First-principles data

orthorhombic calcium metagermanate perovskite
functional: HSE06
theoretical direct gap E_g^dir: 3.93 eV
theoretical electronic band gap E_g with SOC included: 3.85 eV

orthorhombic BiSbAs₂ in Pmc2₁, No. 26
functional: HSE06
theoretical direct gap E_g^dir: 0.47 eV